DFT results

Formula & Case & Method & Remark & Electronic energy of the doublet relative to the quartet [eV] \\
\hline
gaseous PtF2⁺ & quartet, cation of: platinum difluoride & B2GP-PLYP-D3(BJ)//ωB97X-D3(BJ) & the doublet is spin-contaminated, so the true gap may differ much & 0.33 \\
gaseous RhF⁺ & quartet, cation of: rhodium monofluoride & PBE0-D3(BJ)//ωB97X-D3(BJ) & the doublet is spin-contaminated, so the true gap may differ much & 0.42 \\
gaseous RuCl(CO) & name: carbonylchlororuthenium & ωB97M-V//ωB97X-D3(BJ) & a ground state's spin is unsure & 0.14 \\
gaseous MoCl3(PMe3) & name: trichloro(trimethylphosphine)molybdenum & PBE0-D3(BJ)//ωB97X-D3(BJ) & a ground state's spin is unsure & 0.12 \\
gaseous TaCl(OH) & name: chloro(hydroxo)tantalum & B2GP-PLYP-D3(BJ)//ωB97X-D3(BJ) & the doublet is spin-contaminated, so the true gap may differ much; a ground state's spin is unsure & 0.04 \\
gaseous IrF⁺ & quartet, cation of: iridium monofluoride & B2GP-PLYP-D3(BJ)//ωB97X-D3(BJ) & the doublet is spin-contaminated, so the true gap may differ much & 0.46 \\
gaseous WCp & name: (cyclopentadienyl)tungsten & ωB97M-V//ωB97X-D3(BJ) & the doublet is spin-contaminated, so the true gap may differ much; a ground state's spin is unsure; a structure keeps a stray imaginary mode & 0.18 \\
gaseous Ru(OH)2⁺ & quartet, cation of: dihydroxoruthenium & PBE0-D3(BJ)//ωB97X-D3(BJ) & a ground state's spin is unsure & 0.29 \\
gaseous TiF & name: titanium monofluoride & B2GP-PLYP-D3(BJ)//ωB97X-D3(BJ) & the doublet is spin-contaminated, so the true gap may differ much & 0.41 \\
gaseous NbOF⁻ & quartet, anion of: fluorooxoniobium & B2GP-PLYP-D3(BJ)//ωB97X-D3(BJ) & the doublet is spin-contaminated, so the true gap may differ much; a ground state's spin is unsure & 0.15 \\
gaseous Ti(NH2) & name: amidotitanium & PBE0-D3(BJ)//ωB97X-D3(BJ) & the doublet is spin-contaminated, so the true gap may differ much & 0.41 \\
gaseous MoF(NH2)⁺ & quartet, cation of: amidofluoromolybdenum & r2SCAN-D4//ωB97X-D3(BJ) & the doublet is spin-contaminated, so the true gap may differ much & 0.61 \\
gaseous Ru(acac)2⁺ & quartet, cation of: bis(acetylacetonato)ruthenium & ωB97M-V//ωB97X-D3(BJ) & - & 0.45 \\
gaseous TaF(OH) & name: fluoro(hydroxo)tantalum & r2SCAN-D4//ωB97X-D3(BJ) & the doublet is spin-contaminated, so the true gap may differ much; a ground state's spin is unsure & 0.06 \\
gaseous MoCl2(NCMe)2⁺ & quartet, cation of: bis(acetonitrile)dichloromolybdenum & r2SCAN-D4//ωB97X-D3(BJ) & - & 0.33 \\
gaseous MnO2Cl⁻ & quartet, anion of: chlorodioxomanganese & r2SCAN-D4//ωB97X-D3(BJ) & a ground state's spin is unsure & 0.19 \\
gaseous NiOI & name: iodooxonickel & PBE0-D3(BJ)//ωB97X-D3(BJ) & the doublet is spin-contaminated, so the true gap may differ much & 0.30 \\
gaseous OsCl3 & name: osmium trichloride & r2SCAN-D4//ωB97X-D3(BJ) & - & 0.46 \\
gaseous VO & name: vanadium monoxide & PBE0-D3(BJ)//ωB97X-D3(BJ) & the doublet is spin-contaminated, so the true gap may differ much & 0.69 \\
gaseous NiO2⁻ & quartet, anion of: nickel dioxide & B2GP-PLYP-D3(BJ)//ωB97X-D3(BJ) & the doublet is spin-contaminated, so the true gap may differ much; a ground state's spin is unsure & 0.68 \\
gaseous NiCl(OH)⁺ & quartet, cation of: chloro(hydroxo)nickel & ωB97M-V//ωB97X-D3(BJ) & the doublet is spin-contaminated, so the true gap may differ much & 0.19 \\
gaseous Ru(OMe) & name: methoxoruthenium & ωB97M-V//ωB97X-D3(BJ) & the doublet is spin-contaminated, so the true gap may differ much & 0.50 \\
gaseous Co(tBu-dad) & name: (1,4-di-tert-butyl-1,4-diazabutadiene)cobalt & B2GP-PLYP-D3(BJ)//ωB97X-D3(BJ) & the doublet is spin-contaminated, so the true gap may differ much; a ground state's spin is unsure & 0.70 \\
gaseous Ni(OMe)2⁺ & quartet, cation of: dimethoxonickel & B2GP-PLYP-D3(BJ)//ωB97X-D3(BJ) & the doublet is spin-contaminated, so the true gap may differ much; a ground state's spin is unsure & -0.07 \\